Simulation summary

Formula, Space group, Case, Method, Remark, "Resistivity times mean free path, ρλ (along c) [10⁻¹⁶ Ω m²]"
tetragonal scandium nickel phosphide ScNi2P2, No. 139, -, r2SCAN, -, 13.95
hexagonal TaGeSe2, No. 187, -, r2SCAN, doubtful, 47.57
tetragonal intermetallic Sc2PtAg, No. 123, -, PBEsol, -, 8.696
AlB2-type MgB2, -, -, r2SCAN, -, 11.02
tetragonal lanthanum platinum nitride LaPtN, No. 131, -, r2SCAN, -, 65.36
tetragonal intermetallic MgLaZn2Cd, No. 119, same cell size and shape as MgLaZn2In, PBEsol, -, 13.50
trigonal copper gallium germanide Cu2Ga2Ge, No. 164, -, r2SCAN, -, 9.114
rhombohedral BaGeN, No. 166, -, PBEsol, -, 18.38
tetragonal intermetallic Mg4RhAu, No. 123, same cell size and shape as Mg4RhCu, r2SCAN, -, 18.54
trigonal intermetallic GaZn5, No. 164, same cell size and shape as GaAl5, r2SCAN, -, 6.495
trigonal intermetallic CoNi2Al3, No. 164, -, PBEsol, -, 7.613
tetragonal intermetallic SrZn3Al, No. 107, -, r2SCAN, -, 12.16
tetragonal lanthanum ruthenium nickel phosphide LaRuNiP2, No. 119, -, r2SCAN, -, 19.96
hexagonal intermetallic Lu2Mg, No. 194, -, r2SCAN, -, 32.04
Zn2Sc2Zr, I4/mmm, on the lattice of Mg2Sc2Zr, r2SCAN, -, 27.93
tetragonal intermetallic ScZrZn, No. 129, -, r2SCAN, -, 29.59